r2SCAN meta-GGA predicts that orthorhombic SbInO3 (space group #62) has a mean atomic volume of 13.5 A^3/atom. EAM (force field) gives tetragonal CoPtPd2 (space group #119) a bulk modulus B of 249 GPa.